First-principles data

Crystal, Case, Theory, Remark, Result
OH-terminated amorphous SiO2 (4.1 OH nm⁻²), "band of the antisymmetric deformation of CH3 bonded to N (4 modes per cell) at the reacting site before the step O-H* + O-SiMe2(NMe2)* → (O)2SiMe2* + HNMe2 (earlier: SiMe2(NMe2)2 binds at O-H and loses NMe2 as HNMe2), in-plane cell area of 1.5 nm²", PBEsol, "not checked against measurements; one small patch, and a learned potential made the glass", "infrared intensity (per cell, field normal to the surface) 7.6 km/mol"
(2×1) reconstruction of clean Si(001), "band of the symmetric Si-H stretch of SiH3 bonded to Si (one mode per cell) at the reacting site after the step SiH4(g) → SiH3* + H* (at the two atoms of one dimer (bare Si and bare Si)), in-plane cell area of 2.4 nm²", PBEsol, "not checked against measurements; the product may have lower forms; rough, from few k-points", "infrared intensity (per cell, summed over both in-plane directions) 48 km/mol"